Zn12AuPtSr2 (space group I4/mmm) by r²SCAN+SOC => formation energy per atom -0.25 eV atom⁻¹
HgK2Rb2P2 (space group R-3m) by BEEF-vdW => second-order elastic constant C13 6.16 GPa, second-order elastic constant C33 37.30 GPa, second-order elastic constant C44 5.67 GPa, Poisson's ratio (Voigt–Reuss–Hill average) 0.279, longitudinal acoustic velocity (polycrystalline average) 2.865 km s⁻¹, transverse elastic wave velocity in the polycrystal 1.585 km s⁻¹
MgCrCo2B4 (space group Pmmm) by HSE06 hybrid DFT => calculated energy band gap 0.00 eV
CsICl6 (space group R-3), -1.5% biaxial strain in the (0001) plane by r2SCAN meta-GGA => photon energy at which the absorption coefficient reaches 10 μm⁻¹ 2.712 eV, reflectance (589 nm) 19.54 %, refractive index at 589 nm 2.585, imaginary refractive index (589 nm) 0.000, refractive index at 193 nm 0.916, imaginary refractive index (193 nm) 0.000
ordered Mg0.5Zn0.5CuO2 (space group Pmm2) by TASK (remark: doubtful) => reflectance (589 nm) 12.38 %, refractive index at 589 nm 1.790, imaginary refractive index (589 nm) 0.623, refractive index at 193 nm 1.701, imaginary refractive index (193 nm) 0.863
IrAgCoCu (space group P3m1), on the lattice of IrRhCoCu by DFT-LDA => magnetization M 0.38 μB per atom
GaMo4C2P (space group P-6m2) by PET-OMat-S (machine-learned potential) => bulk modulus K 188 GPa
rutile MgF2 (space group P42/mnm), (110)-plane biaxial strain: +1% by r²SCAN+D3(BJ)-ATM => ε_∞ (isotropic average) 1.949, orientationally averaged refractive index in the long-wavelength limit 1.396; vs experiment: unstrained MgF2 (P42/mnm): refractive index = 1.39 (at 633 nm); unstrained MgF2 (rutile, P42/mnm): electronic permittivity = 1.9
PtTiS2Se2 (space group P-3m1), (11-20)-plane biaxial strain: -1.5% by r²SCAN+rVV10 => mean atomic volume 20.4 Å³/atom
In2BaTe4 (space group I422) by DFT (PBEsol) => calculated direct band gap 1.079 eV
C4H12Br4FeP (space group F-43m), at a pressure of 0.5 GPa by HSE06+D3 => magnetization M 0.23 μB per atom
GaTa2C MAX phase (space group P63/mmc) by HSE06 hybrid DFT => density of states within about 0.2 eV of the Fermi energy 0.291 states/eV per atom